Computed values

* CuUSn2S5 (space group Cmc21): r²SCAN+rVV10 ΔH_f -0.9 eV atom⁻¹